Calculated properties

Ga DB backed by three N atoms near the interface of SiO₂ with the polar faces of GaN, 0.7 Å into the GaN from interface 1, the Ga face, (0001), of GaN against SiO2, total charge 0, reaction: Ga• + NH3 → Ga-NH2 + H by HISS (remark: one path at one site in one model; the dangling bond's spin starts on another atom; the released atom ends up bonded, not free; only one step of a longer route, starting from an intermediate; not checked against measurements) → energy of the initial state relative to the neutral dangling bond alone and NH3 in the gas -1.41 eV, energy of the transition state relative to the neutral dangling bond alone and NH3 in the gas 0.12 eV, energy of the final state relative to the neutral dangling bond alone and NH3 in the gas -0.25 eV
non-crystalline In-Ga oxide of metal composition In:Ga = 1:5, O atom (bonded to 2 In and 1 Ga at 1.80 to 2.15 Å), non-defective cell, melt-quench realization 3 by LAK on r²SCAN geometries (remark: such values missed their lab check; a learned potential made the glass) → quadrupole coupling C_Q of ¹⁷O 4.80 MHz
RuAl (Pm-3m), vacancy-mediated molybdenum diffusion, from Mo_Ru plus V_Ru, ground-state pair has Mo moved to the Al sublattice, rich-limit chemical potentials from the elements or vanishing vacancy formation energy, competing compounds neglected by optB86b-vdW on r²SCAN geometries (remark: the same calculation in r2SCAN missed its lab check; an upper bound; diffusion in real samples may be far faster) → activation energy of diffusion with equilibrium vacancies (Ru-rich) 3.81 eV, activation energy of diffusion with equilibrium vacancies (Al-rich) 2.55 eV
vacant oxygen site near the boundary between amorphous SiO₂ and the (-201) face of β-phase Ga₂O₃, a-SiO₂ side, 3.1 Å from interface 2, site with 2 Si nearest neighbors by DFT-HSE06 (remark: one site in one model; shallow levels aren't counted; includes a wider rearrangement of the stack; its rebonding leaves an atom further out short of a bond) → stable charge with the Fermi level at the VBM of β-Ga2O3 2 e, stable charge with the Fermi level at the CBM of β-Ga2O3 0.00 e
Al₇BN₈ (Cm), scandium-on-aluminum substitution (Sc_Al), ordered alloy, Wyckoff 4b, NN: 4 N, d_avg = 1.90 Å, Δμi = 0 vs. pure elements by rev-vdW-DF2 with HSE06 band edges (remark: not checked against measurements) → formation energy with Fermi level in mid gap 0.17 eV, most stable charge with Fermi level in mid gap 0.00 e
zinc-blende GaAs, gallium–silicon defect pair (Ga_As–Si_As), energetically preferred configuration in each charge state by DFT-HSE06 (remark: the spin is unsure) → change in formation energy at a hydrostatic volume change of -1.5% (charge 0) 49 meV, change in formation energy at a hydrostatic volume change of +1.5% (charge 0) -55 meV, change in formation energy at -2% biaxial strain in the (001) plane in the most favourable orientation (charge 0) -165 meV, change in formation energy at +2% biaxial strain in the (001) plane in the most favourable orientation (charge 0) -172 meV, change in formation energy at -1% strain under uniaxial stress along [110] in the most favourable orientation (charge 0) -45 meV, change in formation energy at +1% strain under uniaxial stress along [110] in the most favourable orientation (charge 0) -69 meV
WSi₂ (I4/mmm), free-standing 1.14 nm thick (110) film, 5-atomic-layer slab, ordered N adsorption on the top side at a coverage of 5.6 × 10¹⁴ atoms/cm², conduction along [1-1-1] at 300 K by DFT-r2SCAN (remark: not checked against measurements) → ballistic conductance per width 5.93 G₀/nm, ballistic conductance per cross-sectional area 0.404 ×10¹⁵ S/m², ratio to the bulk's ballistic conductance per area 2.65, ratio to the bulk's conductivity (at the same constant relaxation time) 1.06, ratio to the clean film's ballistic conductance (along the same crystal direction) 1.01
amorphous InGaZnO_x (In/Ga/Zn molar ratio 1/4/1), O atom (bonded to 3 Ga; 3.05 Å from the defect) at an O vacancy holding one H (charge -1; as H on metal; the missing O was bonded to 2 Ga; nearest metals Ga at 1.9 Å, Ga at 2.3 Å, Zn at 2.6 Å, Ga at 2.9 Å and Zn at 3.0 Å) by HSE06 on r²SCAN geometries (remark: such values missed their lab check; a learned potential made the glass; metals trap two of the electrons, and in HSE06 such forms are almost never as stable as charge +1; the sign means little, as η is near 1) → quadrupole coupling C_Q of ¹⁷O 3.43 MHz
hydrogen interstitial (H_i) in amorphous In-Sn oxide with In:Sn = 5:1, 155-atom supercell, sample 4 by HSE06 (relaxed in HSE06) + transition-state theory with r²SCAN prefactors (remark: a learned potential made the glass; the activation energy is too high, to judge by measurements on In-Ga-Zn oxides) → activation energy of the defect's diffusivity (charge +1, 100 to 400 °C) 1.44 eV, log10 of the diffusivity's Arrhenius prefactor in cm²/s (charge +1, 100 to 400 °C) -1.4
SiH₄* dissociation into SiH₃* and H* on Si-terminated Mo₃Si(110) with 17.7 preadsorbed F atoms per nm², A = 1.35 nm² by harmonic transition-state theory on rev-vdW-DF2 (remark: this method missed its lab check on clean surfaces' barriers; the barrier may be too high, as the path starts above the reactants' lowest state; the surface itself rearranges; the layer rearranges into a higher form than its reference, and a lower one may exist) → log10 of the reaction probability per collision from the gas (300 °C, if the layer doesn't block it) -22.1
amorphous In-Ga-Zn oxide (In:Ga:Zn = 2:1:3), O atom (bonded to 1 Ga and 3 Zn; 3.08 Å from the defect) at interstitial H (charge +1; as a hydroxyl; nearest metals Zn at 2.3 Å, Zn at 2.5 Å, Zn at 2.5 Å, Zn at 2.6 Å and Ga at 2.8 Å) by LAK on r²SCAN geometries (remark: such values missed their lab check; a learned potential made the glass) → quadrupole coupling C_Q of ¹⁷O 2.63 MHz
bixbyite In₂O₃, silver-on-indium substitution (Ag_In), 6-fold O-coordinated In site, mean distance 2.18 Å, total magnetic moment 1 μB for q = +1 and 0 μB for q = 0, metastable configuration for q = 0 by r²SCAN + one-dimensional multiphonon theory with HSE06 coupling (remark: a lower electronic state was found; from an extrapolated curve; other routes probably dominate; such values missed their lab check badly, and real capture can be far faster) → direct multiphonon capture cross-section at 300 K (electron capture at charge +1) 3e-15 cm²
gaseous Cu(thd)2, name: bis(2,2,6,6-tetramethyl-3,5-heptanedionato)copper by r²SCAN-D4//ωB97X-D3(BJ) (remark: not checked against measurements) → vertical ionization energy 7.30 eV, vertical electron affinity 0.49 eV, adiabatic electron affinity 1.11 eV, anion vertical detachment energy 2.23 eV
reaction Ti(N(CH3)2)2(NH2)Cl* + H* → Ti(N(CH3)2)2(NH2)* + HCl* on N/Ti-terminated TiN(100) by harmonic transition-state theory on optB88-vdW//rev-vdW-DF2 (remark: the same calculation in rev-vdW-DF2 missed its lab check on barriers; the saddle is only one stage's, and another may be higher; freeing the products takes more than this barrier; DFT didn't follow the whole path; a reactant or product has no intact minimum) → log10 of the forward rate constant in s⁻¹ (200 °C, per site at unit coverages) -11.4, log10 of the forward rate constant in s⁻¹ (300 °C, per site at unit coverages) -6.9, log10 of the forward rate constant in s⁻¹ (400 °C, per site at unit coverages) -3.7
M-phase (P21/c) HfO₂ (011) film with 8 layers of metal ions and vacuum on both sides, 3 added O (peroxo) per side per 37 Å² cell by r²SCAN+rVV10 (remark: not checked against measurements) → surface stress perpendicular to the cell's 5.09 Å edge (positive if tensile) 0.23 N/m
corundum (Al₂O₃), calcium–germanium defect pair (Ca_Al–Ge_Al), charge -1, spin 1/2, about C3 symmetry, nucleus: O with 2 Al at 1.82 to 1.84 Å, 1 Ge at 2.02 Å and 1 Ca at 2.29 Å, 2.02 Å from the atom with the most spin, mean of 3 alike by r²SCAN on HSE06 geometries (remark: this charge is never the stable one; in a test radical the isotropic part was over 25% off the all-electron value) → isotropic ¹⁷O hyperfine coupling a -62.7 MHz, axial ¹⁷O hyperfine coupling b (A∥ = a + 2b) -10.2 MHz